Calculated properties

r²SCAN on HSE06 geometries gives the N_i–H_i complex in wurtzite GaN (space group P63mc) (q = +1, S = 1/2, approximately C1 symmetry) a N↑ − N↓ summed over all Ga atoms of 0.04 electrons, a N↑ − N↓ summed over all H atoms of 0.01 electrons and a N↑ − N↓ summed over all N atoms of 0.94 electrons.